ferroelectric orthorhombic (Pca2_1) HfO2 with 3.12% uncompensated oxygen vacancies (per O site), (111) film at +2% biaxial strain, Hf32O62 cell, uniform polarization reversal with oxygen crossing the cation planes, through Pbcm by r2SCAN (remark: not checked against measurements) => switching barrier 184.8 meV per formula unit, energy of the reversed state relative to the start, with the dopants left in place 0.0 meV per formula unit, spontaneous polarization (half the charge switched along c) 71.9 μC/cm²
vacancy-compensated Y-doped Pca2₁ Hf0.5Zr0.5O2, Y on 12.5% of cation sites and vacancies on 3.12% of O sites, (111) film at +2% biaxial strain, one quasi-random Hf14Zr14Y4O62 cell, uniform polarization reversal with oxygen crossing the cation planes, through Pbcm by r2SCAN+rVV10 (remark: not checked against measurements; the polar phase is strongly distorted) => switching barrier 186.0 meV per formula unit, energy of the reversed state relative to the start, with the dopants left in place 19.0 meV per formula unit, spontaneous polarization (half the charge switched along c) 73.8 μC/cm², spontaneous polarization (normal to the film) 41.7 μC/cm²